First-principles data

Q: What does r2SCAN meta-GGA give for tetragonal Ti8Mo2NiPt in I4/mmm (remark: doubtful: the cell and its end members may not have kept one structure)?
A: The ΔE_mix vs. P4/mmm Ti4MoNi and P4/mmm Ti4MoPt is -5.004 meV per atom.